SCAN gives Y3ScC2 in R-3m a density of electronic states g(E) within roughly 0.4 eV on either side of the Fermi level of 0.704 states/eV per atom. r²SCAN predicts that orthorhombic ZrMoSi in Pnma, no. 62 has a density of electronic states g(E) within roughly 0.4 eV on either side of the Fermi level of 0.431 states/eV per atom, a G<sub>H</sub> of 107.3 GPa, a Young's modulus E in the Hill approximation of 270.4 GPa, a VRH Poisson's ratio of 0.260, an isotropic aggregate V<sub>P</sub> of 6.843 km s⁻¹ and a transverse wave speed c<sub>T</sub> in a polycrystalline solid of 3.898 km s⁻¹. PBEsol gives tetragonal LiScPd<sub>2</sub> in P4/mmm, no. 123 a density of electronic states g(E) within roughly 0.4 eV on either side of the Fermi level of 0.341 states/eV per atom, a G<sub>H</sub> of 43.45 GPa, a Young's modulus E in the Hill approximation of 115.0 GPa, a highest Γ-point phonon frequency of the simulation cell of 418.8 cm⁻¹, a VRH Poisson's ratio of 0.324 and an isotropic aggregate V<sub>P</sub> of 4.788 km s⁻¹. HSE06 gives TiNiSi4 in C2/m a density of electronic states g(E) within roughly 0.4 eV on either side of the Fermi level of 0.269 states/eV per atom. PBEsol+D3(BJ)+SOC gives monoclinic LiSe<sub>8</sub> in C2/m, no. 12 a density of electronic states g(E) within roughly 0.4 eV on either side of the Fermi level of 0.285 states/eV per atom. WC gives cubic La<sub>3</sub>SnO in Pm-3m, no. 221 a density of electronic states g(E) within roughly 0.4 eV on either side of the Fermi level of 0.887 states/eV per atom. vdW-DF-cx gives tetragonal Ir<sub>4</sub>Co in I4/m, no. 87 a density of electronic states g(E) within roughly 0.4 eV on either side of the Fermi level of 1.165 states/eV per atom, a spin polarization around the Fermi energy of -3.46 % and a highest spin magnetic moment among all atomic sites of 1.186 μB. HSE06 predicts that Ta3TiV2C6 in P3m1 has a density of electronic states g(E) within roughly 0.4 eV on either side of the Fermi level of 0.310 states/eV per atom. r2SCAN+D3(BJ) gives tetragonal RhSn<sub>2</sub> in I4/mcm, no. 140 (remark: doubtful) a density of electronic states g(E) within roughly 0.4 eV on either side of the Fermi level of 0.371 states/eV per atom. WC gives orthorhombic Ca<sub>2</sub>PdPtGa<sub>4</sub>Sn<sub>2</sub> in Amm2, no. 38 a density of electronic states g(E) within roughly 0.4 eV on either side of the Fermi level of 0.344 states/eV per atom and an enthalpy of mixing ΔH<sub>mix</sub> from the I4mm end members CaPdGa<sub>2</sub>Sn and CaPtGa<sub>2</sub>Sn of 0.125 meV atom⁻¹. r²SCAN predicts that CsCl-type RhIn in Pm-3m has a density of electronic states g(E) within roughly 0.4 eV on either side of the Fermi level of 0.490 states/eV per atom. HSEsol predicts that orthorhombic Hf<sub>2</sub>NbIn in Cmmm, no. 65 has a density of electronic states g(E) within roughly 0.4 eV on either side of the Fermi level of 0.724 states/eV per atom. PBEsol predicts that cubic Ti<sub>6</sub>IrSb in Pm-3, no. 200 has a density of electronic states g(E) within roughly 0.4 eV on either side of the Fermi level of 1.242 states/eV per atom, a G<sub>H</sub> of 47.64 GPa, a Young's modulus E in the Hill approximation of 129.4 GPa, a highest Γ-point phonon frequency of the simulation cell of 318.2 cm⁻¹, an enthalpy of mixing ΔH<sub>mix</sub> from the Pm-3n end members Ti<sub>3</sub>Ir and Ti<sub>3</sub>Sb of 3.176 meV atom⁻¹ and a VRH Poisson's ratio of 0.358. HSE06 predicts that orthorhombic SrNi<sub>2</sub>Zn<sub>2</sub> in Fmmm, no. 69 has a density of electronic states g(E) within roughly 0.4 eV on either side of the Fermi level of 0.327 states/eV per atom and a highest Γ-point phonon frequency of the simulation cell of 201.9 cm⁻¹. LDA predicts that Mg6Zn3Cd in Cm has a density of electronic states g(E) within roughly 0.4 eV on either side of the Fermi level of 0.317 states/eV per atom. PBEsol predicts that tetragonal Ca<sub>4</sub>Ir<sub>2</sub>InGaN<sub>2</sub> in I4/mmm, no. 139 has a density of electronic states g(E) within roughly 0.4 eV on either side of the Fermi level of 0.451 states/eV per atom and a highest Γ-point phonon frequency of the simulation cell of 884.0 cm⁻¹. PBEsol gives monoclinic VW<sub>2</sub>S<sub>4</sub> in C2/m, no. 12 a density of electronic states g(E) within roughly 0.4 eV on either side of the Fermi level of 0.629 states/eV per atom, a spin polarization around the Fermi energy of 0.79 %, a G<sub>H</sub> of 86.04 GPa, a Young's modulus E in the Hill approximation of 209.3 GPa, a highest Γ-point phonon frequency of the simulation cell of 401.4 cm⁻¹ and a highest spin magnetic moment among all atomic sites of 0.212 μB. optB86b-vdW predicts that TaCo3 in Fmmm has a density of electronic states g(E) within roughly 0.4 eV on either side of the Fermi level of 1.240 states/eV per atom, a spin polarization around the Fermi energy of -34.47 % and a highest spin magnetic moment among all atomic sites of 0.893 μB. r²SCAN gives orthorhombic B4 Ti1 Y1 in Pmma, #51 (2/2 superlattice) a density of electronic states g(E) within roughly 0.4 eV on either side of the Fermi level of 0.235 states/eV per atom. r2SCAN+SOC gives orthorhombic Y<sub>2</sub>Rh<sub>2</sub>PbSi in Imma, no. 74 a density of electronic states g(E) within roughly 0.4 eV on either side of the Fermi level of 0.649 states/eV per atom and an enthalpy of mixing ΔH<sub>mix</sub> from the P4/nmm end members YRhSi and YRhPb of 56.28 meV atom⁻¹. OFR2 gives monoclinic Au<sub>3</sub>Cu<sub>2</sub> in C2/m, no. 12 a density of electronic states g(E) within roughly 0.4 eV on either side of the Fermi level of 0.288 states/eV per atom. r²SCAN gives orthorhombic TiW<sub>2</sub>MoSi<sub>8</sub> in Cmmm, no. 65 a density of electronic states g(E) within roughly 0.4 eV on either side of the Fermi level of 0.227 states/eV per atom. WC gives tetragonal PdGa<sub>2</sub> in I4/mcm, no. 140 a density of electronic states g(E) within roughly 0.4 eV on either side of the Fermi level of 0.394 states/eV per atom. LDA (VWN) gives B1 cadmium(II) oxide a density of electronic states g(E) within roughly 0.4 eV on either side of the Fermi level of 0.289 states/eV per atom. SOGGA gives monoclinic Ni<sub>4</sub>CuAgAl<sub>6</sub> in C2/m, no. 12 a density of electronic states g(E) within roughly 0.4 eV on either side of the Fermi level of 0.291 states/eV per atom. r2SCAN+rVV10 gives TiNb2Ni3 in P4/mmm a density of electronic states g(E) within roughly 0.4 eV on either side of the Fermi level of 1.012 states/eV per atom. PBEsol predicts that trigonal TiMo<sub>3</sub>Si<sub>2</sub>C<sub>6</sub> in P3m1, no. 156 (-0.75% uniaxial strain along [0001]) has a density of electronic states g(E) within roughly 0.4 eV on either side of the Fermi level of 0.430 states/eV per atom, a strain energy of 0.593 meV atom⁻¹ and a stress along the uniaxial loading direction (positive for tension) of -2.325 GPa. OFR2 gives orthorhombic Ti<sub>3</sub>CoIr<sub>2</sub>Al<sub>6</sub> in Cmmm, no. 65 (at 10 GPa) a density of electronic states g(E) within roughly 0.4 eV on either side of the Fermi level of 0.612 states/eV per atom. LDA predicts that trigonal BaAlAs<sub>2</sub>O<sub>8</sub> in P-3m1, no. 164 (on the lattice of BaAlP2O8) has a density of electronic states g(E) within roughly 0.4 eV on either side of the Fermi level of 0.535 states/eV per atom. PBEsol predicts that Pt4Pd6LiAu in I4/mmm has a density of electronic states g(E) within roughly 0.4 eV on either side of the Fermi level of 1.281 states/eV per atom, a G<sub>H</sub> of 63.18 GPa, a Young's modulus E in the Hill approximation of 171.5 GPa, a C11 of 251.7 GPa, a C12 of 179.4 GPa and a C13 of 173.5 GPa. PBEsol gives hexagonal Hf<sub>2</sub>Zr<sub>3</sub>MoN<sub>6</sub> in P-62m, no. 189 a density of electronic states g(E) within roughly 0.4 eV on either side of the Fermi level of 0.368 states/eV per atom, a G<sub>H</sub> of 153.1 GPa, a Young's modulus E in the Hill approximation of 388.5 GPa, a C11 of 512.7 GPa, a C12 of 156.1 GPa and a C13 of 156.0 GPa. PBEsol predicts that Cu3Au-type Pt<sub>3</sub>Sn has a density of electronic states g(E) within roughly 0.4 eV on either side of the Fermi level of 0.338 states/eV per atom and a highest Γ-point phonon frequency of the simulation cell of 181.3 cm⁻¹.